{"formula": "tungsten", "sg": "#229", "case": "ordered alloy with rhenium at a site fraction x = 1/16 on the tungsten sublattice, neutral W15Re supercell, space group Pm-3m, uniaxial tension along [100], transverse stresses relaxed", "xc": "r²SCAN", "true stress at 1% tensile strain [GPa]": 4.09, "true stress at 2.5% tensile strain [GPa]": 9.81, "true stress at 5% tensile strain [GPa]": 18.4, "true stress at 7.5% tensile strain [GPa]": 25.1, "true stress at 10% tensile strain [GPa]": 29.2, "true stress at 12.5% tensile strain [GPa]": 30.9}
{"formula": "A-type lanthana", "case": "(Sr_{La}–Si_{La}) defect complex, charge +1, spin 1/2, about C1 symmetry, nucleus: La with 7 O at 2.33 to 2.69 Å, 2.61 Å from the atom with the most spin", "xc": "HSE", "remark": "a lower, rearranged state exists; the isotropic part lacks core polarization", "¹³⁹La isotropic hyperfine coupling constant [MHz]": 11.0, "lanthanum-139 axial hyperfine parameter b (with A∥ = a + 2b) [MHz]": 30.5}
{"formula": "hydroxylated m-HfO2(-111) with 2.3 terminal and 2.3 bridging OH groups per nm²", "case": "band of the Hf-O stretch of OH bonded to Hf (one mode per cell) at the reacting site before the step O-H* + SiH3(NSi2H6) → O-SiH3* + disilazane, 1.3 nm² supercell", "xc": "rev-vdW-DF2", "average bond length for the stretching mode [Å]": 2.050}
{"formula": "amorphous In-Ga-Zn oxide (In:Ga:Zn = 2:3:1)", "case": "Ga atom (bonded to 5 O; to 4 O without the defect; 2.49 Å from the defect) at interstitial H (charge -1; as a hydroxyl; nearest metals In at 2.3 Å, Ga at 2.5 Å, Ga at 2.6 Å, Ga at 2.7 Å and Zn at 3.0 Å)", "xc": "HSE06 on r2SCAN geometries", "remark": "such values missed their lab check; a learned potential made the glass; metals trap two of the electrons, and in HSE06 such forms are almost never as stable as charge +1; includes a lasting rearrangement of the glass", "C_Q(⁷¹Ga) [MHz]": -8.5}